With r2SCAN, we obtain for Al on Hf's site next to F on O's site in HfO2 in Pca21 (in its lowest form at each charge) (remark: not checked against measurements) a lowest principal value of the elastic dipole tensor for q = -2, EF = E_VBM (positive = expansive) of -9.9 eV, an intermediate principal value of the force dipole tensor (elastic dipole, positive for dilation of the crystal) in the -2 charge state, EF at the valence band top of -4.2 eV and a largest eigenvalue of the defect force-dipole tensor at charge -2, with the Fermi level at the valence band edge (positive when the defect expands the lattice) of 4.0 eV.
With HSE06, we obtain for Ga replacing Si (GaSi) in 4H-SiC (most favourable atomic arrangement for each defect charge) (remark: not checked against measurements) a lowest eigenvalue of the elastic dipole tensor in charge state 0 (positive for lattice expansion) of 1.4 eV, an intermediate principal elastic dipole component, charge 0 (sign convention: positive = expansive) of 8.7 eV and a largest eigenvalue of the defect force-dipole tensor at charge 0 (positive when the defect expands the lattice) of 9.0 eV.